DFT results

Calculations on orthorhombic SrSnO3 (space group Imma, orthorhombic) (+1.2% uniaxial strain along [010]) with PBEsol+D3(BJ) yield an electron band mass of 0.35 m₀.

Calculations on monoclinic La2In2SeS5 (space group Cm, monoclinic) with B1WC yield a computed direct band gap of 1.266 eV.

With DFT-r2SCAN, we obtain for tetragonal Cd3HgS3Se (space group P4/mmm, tetragonal) a cell volume per atom of 21.3 Å³/atom.

With SevenNet-l3i5 (machine-learned potential), we obtain for tetragonal Ru4IrCoSi2 (space group P-4m2, tetragonal) (remark: doubtful: it relaxed to a cell whose proportions differ from the given one's by over 8%) an E_form of -0.11 eV atom⁻¹.